DFT results

| crystal | space group | system | method | result |
|---|---|---|---|---|
| Fe3Ge | Pm-3m | - | r2SCAN meta-GGA | formation energy -0.08 eV per atom |
| Co2YSi2 | I4/mmm, #139 | spin-orbit: if heavy | r2SCAN meta-GGA | resistivity at 300 K of a square wire 8 nm wide in r2SCAN, with any correction for spin-orbit coupling 17.5 μΩ cm |
| Al2CO (aluminum monoxycarbide) | I-42d, #122 | temperature: 300 | Boltzmann equation in r²SCAN | mean lattice thermal conductivity in r2SCAN at 300 K 41.2 W/(m K); lattice thermal conductivity in its worst direction at 300 K by the Boltzmann equation in r2SCAN 38.76 W/(m K); ratio of the best direction's lattice thermal conductivity to the worst's at 300 K by the Boltzmann equation in r2SCAN 1.19; mean width of the phonons, as a share of their frequency, at 300 K by the Boltzmann equation in r2SCAN 0.65 %; share of the lattice thermal conductivity that is tunnelling between modes at 300 K by the Boltzmann equation in r2SCAN 1.81 % |
| ScCuBaTeS2 | Cmcm, #63 | - | r2SCAN meta-GGA | magnetic moment 0.00 μB per atom |